According to DFT (r2SCAN), Rh4BaNaP4 [Cmmm, No. 65] has an interband ε2 (0.5 eV) of 26, an interband ε2 (0.75 eV) of 24, an interband ε2 (1 eV) of 21, an interband ε2 (1.25 eV) of 16, an interband ε2 (1.5 eV) of 12 and an interband ε2 (2 eV) of 9.1.

According to DFT (r2SCAN), Al3Y2 [Immm, No. 71] has an interband ε2 (3 eV) of 14 and an interband ε2 (5 eV) of 7.5.

According to DFT (r2SCAN), CaZn10Al2 [Fmmm] has an interband ε2 (0.5 eV) of 91, an interband ε2 (0.75 eV) of 84, an interband ε2 (1 eV) of 76, an interband ε2 (1.25 eV) of 67, an interband ε2 (1.5 eV) of 54 and an interband ε2 (2 eV) of 38.

At the r²SCAN+rVV10 level, Y2LaCaTe4 [P2/m, No. 10] shows an interband ε2 (3 eV) of 2.1 and an interband ε2 (5 eV) of 10.

According to DFT (r2SCAN), InPd14Hf [P4/mmm, No. 123] has an interband ε2 (0.5 eV) of 73, an interband ε2 (0.75 eV) of 59, an interband ε2 (1 eV) of 46, an interband ε2 (1.25 eV) of 33, an interband ε2 (1.5 eV) of 28 and an interband ε2 (2 eV) of 19.

At the r²SCAN+rVV10 level, SnAu4Sr2Sb3 [P-4m2, No. 115] shows an interband ε2 (0.5 eV) of 71, an interband ε2 (0.75 eV) of 26, an interband ε2 (1 eV) of 15, an interband ε2 (1.25 eV) of 16, an interband ε2 (1.5 eV) of 12 and an interband ε2 (2 eV) of 17.

At the DFT (r2SCAN) level, Al2ZnCu9 [P4/mmm, No. 123] shows an interband ε2 (3 eV) of 11 and an interband ε2 (5 eV) of 6.4.

At the DFT (r2SCAN) level, Zr3Cu9Al2 [Immm] shows an interband ε2 (0.5 eV) of 104, an interband ε2 (0.75 eV) of 61, an interband ε2 (1 eV) of 41, an interband ε2 (1.25 eV) of 28, an interband ε2 (1.5 eV) of 22 and an interband ε2 (2 eV) of 17.

According to r²SCAN+rVV10, Bi2AuAgSr2 [P3m1, No. 156] has an interband ε2 (0.5 eV) of 6.2, an interband ε2 (0.75 eV) of 10, an interband ε2 (1 eV) of 9.1, an interband ε2 (1.25 eV) of 7.6, an interband ε2 (1.5 eV) of 6.9 and an interband ε2 (2 eV) of 22.

According to DFT (r2SCAN), AgMg3Ba [P63/mmc, No. 194] has an interband ε2 (0.5 eV) of 61, an interband ε2 (0.75 eV) of 33, an interband ε2 (1 eV) of 30, an interband ε2 (1.25 eV) of 23, an interband ε2 (1.5 eV) of 18 and an interband ε2 (2 eV) of 13.

According to r²SCAN+rVV10, Sn2SbSe3 [Immm, No. 71] has an interband ε2 (3 eV) of 13 and an interband ε2 (5 eV) of 3.3.

According to DFT (r2SCAN), Pd2SbTe2 [C2/m, No. 12] has an interband ε2 (3 eV) of 9.4 and an interband ε2 (5 eV) of 5.1.